Simulation summary

formula  symmetry  case  method  remark  result
tetragonal BaNi2As2  I4/mmm  (101) surface, 7.7 Å film  PBE  -  electronic density of states near the Fermi level (within about 0.2 eV) 0.670 states/eV per atom
t-HfO2  -  (100)-oriented surface, 9.0 Å thick film  WC  -  VBM depth below vacuum 4.99 eV
K2S  No. 225  (111)-oriented surface, 16.6 Å thick film  HSE06@PBE  -  theoretical band gap Eg 3.10 eV
LiNiO2  C2/m  (100) surface, 7.1 Å film  PBEsol  -  mean NN distance 1.858 Å; z_max − z_min of the slab's atomic positions 6.713 Å; closest atom–atom distance 1.805 Å
β-ZrSi  -  (110)-oriented surface, 14.0 Å thick film  LDA  -  workfunction 3.03 eV
TiSiO4  F-43m  -  PBEsol  -  formation energy -2.93 eV per atom
CdInAlS4  -  neutral indium-on-sulfur antisite (In_S) (next to 3 Al) in a sheet, 28 atoms/cell  PBE  -  theoretical occupied-unoccupied gap 0.000 eV
Ba7Ga4As9  No. 59  neutral vacancy on the arsenic sublattice (V_As) (site 5 of 5), 40-atom cell, chemical potentials of the pure elements  PET-OMAD-S (machine-learned potential)  -  defect formation enthalpy ΔHf 1.58 eV
WCoSi  Pnma  (100) surface, 6.0 Å film  PBE  doubtful: it includes the strain energy of another functional's geometry  surface formation energy 3.11 J/m2
In2Al2AsSb3  Pmm2  Ti substituting for In (next to 4 Sb), 12.5% Ti  r²SCAN  -  unit cell dimension a 4.362 Å; length of lattice vector b 4.404 Å; cell parameter along the c axis 12.61 Å; average of the 4 shortest interatomic distances from the doping site 2.735 Å; change in cell volume per atom -0.537 %
B2 TiRu  Pm-3m  neutral Ru vacancy, 32-atom cell, Ru-rich  PBEsol  -  defect formation enthalpy ΔHf 2.83 eV
Pb4CdSTe4  No. 160  -  PET-OMat-S (machine-learned potential)  -  bulk elastic modulus 39 GPa
2H-TaS2  P63/mmc  sheet, 1 layer  PBEsol  doubtful: it includes the strain energy of another functional's geometry  formation energy -1.12 eV per atom
FeIrCo12  No. 148  -  PBEsol  -  formation energy 0.03 eV per atom
Zn3STe2  I-4m2  -  Stillinger-Weber (force field)  -  elastic modulus C44 32.10 GPa; Hill-averaged Poisson ratio 0.331; vL (polycrystal) 4.691 km s⁻¹; speed of sound (shear waves, polycrystal) 2.359 km s⁻¹; Debye temperature ΘD from the average sound velocity 267.6 K
YSc2N3  No. 164  neutral vacancy on the scandium sublattice (V_Sc), 24-atom cell, chemical potentials of the pure elements  PET-OMat-S (machine-learned potential)  -  defect formation enthalpy ΔHf 9.30 eV